Simulation summary

[DFT (PBEsol)] wurtzite AlAs [P6_3mc, no. 186]: electron effective mass = 0.30 m₀; vs experimental value: AlAs (F-43m): electron mass 0.34 m_e (300 K, density-of-states, per valley)
[PBE+D3] AlGaAs2 [P3m1, no. 156], 2/2 SL: electron effective mass = 0.08 m₀